DFT results

With detailed balance with unit sticking on rev-vdW-DF2, we obtain for SiH2Cl2 adsorbed on Si-terminated C54-TiSi2(111) (remark: this method missed its lab check on binding energies; some starts fell apart, so it may be short-lived) a log10 of the desorption rate constant in s⁻¹ at 200 °C of 11.5, a log10 of the desorption rate constant in s⁻¹ at 300 °C of 12.3 and a log10 of the desorption rate constant in s⁻¹ at 400 °C of 12.8.
Calculations on Al(N(CH3)2)2(CH3) adsorbed on Al-terminated Al3Ti(110) with detailed balance with unit sticking on r2SCAN+rVV10//rev-vdW-DF2 (remark: the same calculation in rev-vdW-DF2 missed its lab check on binding energies) yield a log10 of the desorption rate constant in s⁻¹ at 200 °C of -8.5, a log10 of the desorption rate constant in s⁻¹ at 300 °C of -3.4 and a log10 of the desorption rate constant in s⁻¹ at 400 °C of 0.1.